A (001) film of NiSi (about 11 Å thick, with Pt for the outermost Ni) was studied in r2SCAN, where its work function equals 4.66 eV.
Within PET-OMAD-S (machine-learned potential), SnGe2Se2Te (space group P3m1) is found to have a shear modulus (Hill average) of 20.92 GPa, a Young's modulus (Hill average) of 53.64 GPa, an elastic constant C11 of 86.35 GPa, an elastic constant C12 of 24.55 GPa, an elastic constant C13 of 32.16 GPa and an elastic constant C33 of 40.83 GPa.
Within PBEsol, a (11$\bar{2}$0) slab of rhombohedral NiPt (space group R$\bar{3}$m) (9.3 Å slab) is found to have a work function of 4.63 eV.
A (001) slab of monoclinic HfTiO$_{4}$ (space group C2/m) (14.5 Å slab) was studied in PBE, where its ionization potential equals 6.84 eV.
Within PBEsol+D3(BJ), a (10$\bar{1}$0) slab of trigonal PbCa$_{2}$F$_{6}$ (space group P$\bar{3}$m1) (10.3 Å slab) is found to have a calculated band gap of 4.64 eV.
orthorhombic Li$_{2}$GaInO$_{4}$ (space group C222$_{1}$) was studied in SevenNet-l3i5 (machine-learned potential), where its volume equals 12.9 Å³ per atom.
monoclinic Cd$_{2}$Hg$_{2}$MgZn$_{3}$Se$_{8}$ (space group Cm) was studied in LDA (remark: doubtful: it includes the strain energy of another functional's geometry), where its energy of mixing from CdHgZn2Se4 and CdHgMg2Se4 in the Pmm2 structure equals 1.362 meV/atom.
The neutral As$_{\mathrm{B}}$ defect in a sheet of BAs (32-site supercell, μ_B at the B-rich limit) was studied in r2SCAN, where its defect formation energy equals -0.32 eV.